First-principles data

| Crystal | System | Method | Remark | Result |
|---|---|---|---|---|
| MoH2Cp2 adsorbed on Mo(321) precovered with 6.6 CO per nm² | simulation cell of 1.67 nm² in the surface plane | RPBE//rev-vdW-DF2 | the same calculation in rev-vdW-DF2 missed its lab check on clean surfaces; an adsorbate's ring lies on the surface, and has nearly left its metal | adsorption energy (negative values indicate binding) -1.03 eV |
| AlN | substitutional B impurity at the Al site adjacent to a substitutional Sc impurity at the Al site (BAl–ScAl), charge -1, spin 1/2, about C1 symmetry, nucleus: N with 1 B at 1.55 Å, 2 Al at 1.91 to 1.93 Å and 1 Sc at 2.11 Å, 2.11 Å from the atom with the most spin | HSE06 hybrid DFT | - | a_iso(¹⁴N) 25.0 MHz; axial part b of the ¹⁴N hyperfine interaction (A∥ = a_iso + 2b) 1.70 MHz; C_Q(¹⁴N) -1.67 MHz; electric field gradient asymmetry parameter 0.50; spin density integrated over the atom's Voronoi cell 0.054 electrons; s-projected spin magnetization within the atom's PAW sphere 0.008 electrons |
| vitreous La2Si2O7 | reaction Si-O + H2 → Si-H + H-O of one molecule with one Si-O bond, no molecule present, typical Si–O site, d = 1.63 Å, attacked Si coordinated by 4 O, leaving O by 1 Si and 2 La making 103° and 134° with the bond | r2SCAN+rVV10 | a learned potential made the glass | Bader effective charge of the Si being attacked 3.21 e; leaving O Bader charge -1.54 e |
| amorphous indium zinc oxide with an atomic In:Zn ratio of 1:2 | In atom (with a share of the trapped electrons; neighbours O at 2.16, 2.18, 2.27 and 2.38 Å; nearest metal Zn at 2.67 Å; 1.72 Å from the defect) at an O vacancy with one H 2.6 Å away (charge -1; as H on metal; the missing O was bonded to 2 In and 1 Zn; the metals nearest to the vacant site are Zn at 1.7 Å, In at 1.7 Å, In at 1.9 Å, In at 3.2 Å and Zn at 3.7 Å) | r2SCAN meta-GGA | such values missed their lab check, which had only other elements; a learned potential made the glass; metals trap two of the electrons, and in HSE06 such forms are almost never as stable as charge +1 | ¹¹⁵In nuclear quadrupole coupling constant (C_Q) -211 MHz; quadrupolar asymmetry parameter η_Q 0.17 |